Computed values

F3 I1 O1 (space group P2₁2₁2₁)
functional: DFT-r2SCAN
remark: signs depend on the cell's orientation
second-order NLO tensor element d14: 0.34 pm/V

Hg1 In4 P4 S1 (space group R3m)
functional: DFT-r2SCAN
remark: signs depend on the cell's orientation
second-order NLO tensor element d33: 88.1 pm/V
second-order NLO tensor element d22: -63.3 pm/V
second-order NLO tensor element d31: -60.0 pm/V

GeAsP (space group C2)
functional: DFT-r2SCAN
remark: signs depend on the cell's orientation
second-order NLO tensor element d23: 28.9 pm/V
second-order NLO tensor element d16: -19.4 pm/V
second-order NLO tensor element d14: 19.1 pm/V
second-order NLO tensor element d22: -0.70 pm/V

half-Heusler ZrRuTe
functional: DFT-r2SCAN
remark: signs depend on the cell's orientation
second-order NLO tensor element d14: -47.9 pm/V

MgCdTe2 (space group R3m)
functional: DFT-r2SCAN
remark: signs depend on the cell's orientation
second-order NLO tensor element d33: -29.0 pm/V
second-order NLO tensor element d22: 26.9 pm/V
second-order NLO tensor element d31: 16.3 pm/V

Al1 Ca2 Ga1 O5 (space group Ima2)
functional: DFT-r2SCAN
remark: signs depend on the cell's orientation
second-order NLO tensor element d31: -1.04 pm/V
second-order NLO tensor element d32: -0.37 pm/V
second-order NLO tensor element d33: 0.19 pm/V

ordered W₀.₇₅Mo₀.₂₅Se₀.₅S₁.₅ (space group P6̄m2)
functional: DFT-r2SCAN
remark: signs depend on the cell's orientation
second-order NLO tensor element d22: 9.55 pm/V

AgMg2InTe4 (space group I-42m)
functional: DFT-r2SCAN
remark: signs depend on the cell's orientation
second-order NLO tensor element d14: 38.0 pm/V